Computed values

Q: What does rVV10 give for tetragonal MnMgSi (space group P4/nmm, No. 129) (+2.4% [001] uniaxial strain)?
A: The strain energy Es is 3.703 meV per atom and the uniaxial stress σ (positive in tension) is 3.184 GPa.

Q: What does MACE-MPA-0 (machine-learned potential) give for hexagonal PbTe (space group P63/mmc, No. 194) (+1% [0001] uniaxial strain)?
A: The strain energy Es is 0.553 meV per atom and the uniaxial stress σ (positive in tension) is 0.499 GPa.

Q: What does MACE-MPA-0 (machine-learned potential) give for Y4Al5Zn (space group Amm2) (-0.5% uniaxial strain along [100])?
A: The strain energy Es is 0.207 meV per atom and the uniaxial stress σ (positive in tension) is -0.601 GPa.

Task: estimate the PET-OMat-S (machine-learned potential) result for orthorhombic NiPd2Fe3 (space group Imma, No. 74) ((001) in-plane biaxial strain of +0.8%).
Answer: strain energy Es 1.023 meV per atom and half-trace of the in-plane stress tensor (compression negative) 1.543 GPa

Q: What does EAM (force field) give for tetragonal Cu2Ni5Ti (space group I4/mmm, No. 139) ((001) in-plane biaxial strain of +1.6%)?
A: The strain energy Es is 2.712 meV per atom and the half-trace of the in-plane stress tensor (compression negative) is 2.159 GPa.

Q: What does DFT (LDA) give for trigonal Ga6P2AsSb3 (space group P3m1, No. 156) ((0001) in-plane biaxial strain of +2%)?
A: The strain energy Es is 8.314 meV per atom and the half-trace of the in-plane stress tensor (compression negative) is 2.752 GPa.

Q: What does MEAM (force field) give for tetragonal Pd7Mo (space group I4/mmm, No. 139) (biaxially strained by -2.25% in the (100) plane, cell otherwise fixed)?
A: The strain energy Es is 22.45 meV per atom and the half-trace of the in-plane stress tensor (compression negative) is -11.58 GPa.

Q: What does DFT-PBEsol give for rhombohedral ZnHgSSe (space group R3m, No. 160) ((0001) in-plane biaxial strain of -1.5%)?
A: The strain energy Es is 3.321 meV per atom and the half-trace of the in-plane stress tensor (compression negative) is -1.422 GPa.